According to PBE, ZrPbO₃ (No. 38) (-2.4% strain along the [100] axis, no transverse cell relaxation) has an electron effective mass of 0.35 m_e.